Computed values

(100)-oriented LiMnAs surface (space group #129), 9.6 Å film by DFT-PBEsol (remark: not the ground state) -> surface energy σ 0.9 J m⁻²
Co (space group Fd-3m), (001) surface, 7.6 Å film by MACE-MPA-0 (machine-learned potential) -> surface energy σ 2.4 J m⁻²; vs lab value: Co (phase not stated): mean surface energy = 2.282 J/m² (high temperature, printed temperature unit doubtful)
(110)-oriented V2CrFe surface (space group #123), 6.0 Å film by DFT-PBEsol (remark: doubtful) -> surface energy σ 3.3 J m⁻²
Si2C (space group Fd-3m), (001) surface, 10.1 Å film by PET-OMAD-S (machine-learned potential) -> surface energy σ 0.9 J m⁻²
(100)-oriented CrMn2Se3 surface (space group #71), 5.6 Å film by DFT-PBEsol -> surface energy σ 0.9 J m⁻²
CaIn2P2 (space group P63/mmc), (11-20) surface, 4.0 Å film by r2SCAN+D4 (remark: doubtful: it includes the strain energy of another functional's geometry) -> surface energy σ 0.8 J m⁻²
(100)-oriented PtNiSi2 surface (space group #31), 7.0 Å film by DFT-PBEsol -> surface energy σ 1.9 J m⁻²
(11-20)-oriented ordered CdSe0.5Te0.5 surface (space group #156), 6.7 Å film by PET-MAD-S 1.6 (machine-learned potential) -> surface energy σ 0.3 J m⁻²